Task: estimate the DFT-r2SCAN result for an O atom (neighbours Ga at 1.86 Å (which has 4 O), Ga at 1.87 Å (3 O), Ga at 1.94 Å (4 O); 3.0 Å from the defect) at an O vacancy holding two H (charge +1; as H2; the missing O was bonded to 1 Ga and 2 Zn; nearest metals Ga at 1.8 Å, Zn at 2.6 Å, Zn at 2.8 Å, In at 3.1 Å and Ga at 3.7 Å) in a-InGaZnO4 at a low density of 4.75 g/cm³ (remark: a learned potential made the glass; the structure isn't a minimum in HSE06; this form is never the stable one in HSE06).
Answer: spin-up minus spin-down s-electron count in the atomic PAW sphere 0.005 electrons and atomic p spin population (PAW sphere) 0.054 electrons